Formula	Space group	Case	Theory	Result	measured
CuInCs4As2	C2/m	-	DFT (r2SCAN)	formation enthalpy -0.32 eV atom⁻¹	-
VW5N6	P3m1	-	MACE-MPA-0 (machine-learned potential)	frequency of the lowest Γ-point optical mode (negative values denote imaginary frequencies) 30.27 cm⁻¹	-
ReRb2CsO4	P-42c	-	B1WC	calculated bandgap 3.27 eV	-
Co16RuFe	C2/m	-	HISS	electronic DOS in a window of about ±0.4 eV centered on the Fermi energy 0.184 states/eV per atom; electron spin polarization in an energy window around EF 3.88 %; largest on-site spin moment 3.434 μB	-
In3WTi4	P4/mmm	-	MACE-MPA-0 (machine-learned potential)	Hill shear modulus 48.80 GPa; VRH-averaged elastic modulus E 128.1 GPa; c11 172.2 GPa; c12 90.45 GPa; c13 95.31 GPa; c33 127.1 GPa	-
SnTe2	R-3m	-	rev-vdW-DF2	c44 -7.46 GPa	-
V4Mo	R-3m	-	PET-OMat-S (machine-learned potential)	volume per atom 13.9 Å³/atom	-
Mo2ZnMgN4	P-3m1	-3.6% strain along [0001], no Poisson relaxation	DFT-PBEsol	me* 0.51 m_0	-
C4H5F2NO2	P21/c	at 4.5 GPa	rVV10	me* 2.86 m_0	-
MgLu2O4	Cmce	-	DFT-PBEsol	calculated bandgap 3.65 eV	-
AlPt6Zr	P4/mmm	-	hybrid DFT (HSE06)	incompressibility 243 GPa	-
SmS2	Pbcm	-	rVV10	mass per unit volume 5.101 g/cm³; average nearest-neighbor distance ⟨dNN⟩ 2.732 Å; lattice constant a 6.966 Å; length of lattice vector b 7.628 Å; lattice constant c 5.256 Å; shortest distance between samarium and a neighbouring atom 2.785 Å	SmS2 (cubic): density 5.66 g/cm³